Calculated properties

Q: What does DFT-PBE give for HfO6Sr2Zr [I4/m] (-1.5% biaxial strain parallel to (001))?
A: The lattice strain perpendicular to the (001) planes is 0.821 %.

Q: What does DFT-PBE give for Co3NiSi8 [I4/mmm] (+1% biaxial strain parallel to (001))?
A: The lattice strain perpendicular to the (001) planes is -1.141 %.

Q: What does DFT-PBEsol give for BaCaO8W2 [I-4] (-1.5% biaxial strain parallel to (001))?
A: The lattice strain perpendicular to the (001) planes is 1.551 %.

Q: What does DFT-r2SCAN give for GePtSiTi [Pmc21] (+4.5% biaxial strain parallel to (001))?
A: The lattice strain perpendicular to the (001) planes is -4.647 %.

Task: estimate the DFT-PBEsol result for Bi6NaY [P4/mmm] (-2% biaxial strain parallel to (001)).
Answer: lattice strain perpendicular to the (001) planes 2.726 %

Q: What does DFT-r2SCAN give for C4Mo3Nb3 [P4mm] (-1.6% biaxial strain parallel to (001))?
A: The lattice strain perpendicular to the (001) planes is 1.026 %.

Q: What does DFT-PBE give for CoFeLi2P2 [P-4m2] (+0.5% biaxial strain parallel to (001))?
A: The lattice strain perpendicular to the (001) planes is -0.292 %.

Task: estimate the DFT-PBEsol result for InGa2PBi2 [I-4m2] (-1.5% biaxial strain in the (001) plane).
Answer: lattice strain perpendicular to the (001) planes 1.670 %

Q: What does DFT-r2SCAN give for LuNi2Si2 [I4/mmm] (-3% biaxial strain in the (001) plane)?
A: The lattice strain perpendicular to the (001) planes is 2.976 %.

Q: What does DFT-r2SCAN give for Ba2O6PbSn [P4/mmm] (-1% biaxial strain parallel to (001))?
A: The lattice strain perpendicular to the (001) planes is 0.589 %.

Q: What does DFT-PBE give for Al3Au2Co2In3 [Pm] (+2.4% biaxial strain parallel to (001))?
A: The lattice strain perpendicular to the (001) planes is -2.628 %.

Task: estimate the DFT-PBE result for Mn3S2Se [I-4m2] (-3.6% biaxial strain parallel to (001)) (remark: not the ground state).
Answer: lattice strain perpendicular to the (001) planes 4.809 %